First-principles data

(010) Pb2CdSe2Te surface in Immm, #71, 6.1 Å thick film; MACE-MPA-0 (machine-learned potential); γ_surf 0.1 J/m2
Mg4AlGa3Te4Se6 in Cm, #8; rev-vdW-DF2; mean atomic volume 26 Å³ per atom
Ag2FeSnS4 in Fmm2, #42, substitutional germanium on the tin site (GeSn), substitution level 1/4; MS1; total spin magnetic moment of the cell 0.000 μB; maximum local spin moment 3.244 μB
TaRuRh2 in Cmcm, #63; r2SCAN meta-GGA; density 14.01 g/cm³; mean nearest-neighbour distance 2.697 angstrom; length of lattice vector a 5.471 angstrom; unit-cell parameter b 9.607 angstrom; c-axis length 4.400 angstrom; average distance between Rh and its 12 nearest neighbours 2.734 angstrom
HfSnPtS6 in P312, #149, sheet, 1-layer; r²SCAN+rVV10+SOC; electron affinity χ 5.0 eV
Mg6CuGa2 in P-62m, #189, neutral gallium-on-magnesium antisite defect (GaMg) (13-fold site), 27 atoms per supercell, pure elements as reference; MACE-MPA-0 (machine-learned potential); defect formation enthalpy ΔH_f 0.2 eV
(100) LaIrAl3 surface in I4mm, #107, 10.7 Å thick film; r2SCAN meta-GGA; mean nearest-neighbour distance 2.608 angstrom; distance between the top and bottom atomic planes of the slab 8.955 angstrom; shortest interatomic distance d_min 2.420 angstrom
Ga2Al3N4P in R3m, #160, neutral aluminum vacancy (VAl) (site 2 of 3), 30-atom host supercell; DFT-LDA; density of states N(E) averaged over approximately E_F ± 0.4 eV 0.071 states/eV per atom
Mg14YSc in P4/mmm, #123; PET-MAD-S 1.6 (machine-learned potential); stiffness matrix element C44 39.81 GPa; VRH Poisson's ratio 0.319
Ni4Al in Imma, (100) surface, 7.6 Å film; r2SCAN meta-GGA (remark: doubtful); work function Φ 4.7 eV
Ag2Cu2Al in P3m1, #156; r²SCAN+D3(BJ) (remark: doubtful: it includes the strain energy of another functional's geometry); heat of formation 0.0 eV atom⁻¹
MnFe4Ge3 in Im-3m, #229; DFT (PBEsol); mean atomic volume 11 Å³ per atom
Mn2AlZn in P4/mmm, #123; HSE06 hybrid DFT; calculated bandgap 0.0 eV
BaCo2Ga9 in P6/mmm, #191, neutral gallium vacancy (VGa) (2-fold site), 24 atoms per supercell, pure elements as reference; vdW-DF-cx (remark: doubtful: it includes the strain energy of another functional's geometry); defect formation enthalpy ΔH_f 1.7 eV
(010) M'-type gadolinium tantalate surface, 5.5 Å thick film; HISS; magnetization M 1.2 μB/atom
delafossite YbAgO2, neutral interstitial hydrogen (H_i), 28 atoms per supercell, pure elements as reference; DFT (PBEsol); defect formation enthalpy ΔH_f -0.6 eV
(100) Cd3SSeTe surface in Imm2, #44, 4.4 Å thick film; WC; electron affinity χ 3.8 eV
(010) SrY2Te4 surface in Cmcm, #63, 14.2 Å thick film; r2SCAN meta-GGA; ionization potential 5.3 eV
(100) BaPd2InGe surface in P4/nmm, #129, 6.7 Å thick film; DFT (PBEsol); density of states N(E) averaged over approximately E_F ± 0.2 eV 0.560 states/eV per atom
SrIrZn2 in P63/mmc, (10-10) surface, 11.2 Å film; DFT (PBEsol); density of states N(E) averaged over approximately E_F ± 0.2 eV 0.403 states/eV per atom
Cd3ZnTe4 in Pm, #6, neutral cadmium vacancy (VCd) (site 1 of 3), 32 atoms per supercell, pure elements as reference; SevenNet-l3i5 (machine-learned potential); defect formation enthalpy ΔH_f 1.4 eV
CuGa2AsSe2 in Cmc21, (010) surface, 3.4 Å film; r2SCAN meta-GGA; ionization potential 5.2 eV
(010) CsThS2F surface in P2_1/m, #11, 8.4 Å thick film; HSE06 hybrid DFT; calculated bandgap 3.4 eV
(110) Mg4ZnGa surface in P4/mmm, #123, 4.6 Å thick film; r2SCAN meta-GGA; density of states N(E) averaged over approximately E_F ± 0.2 eV 0.442 states/eV per atom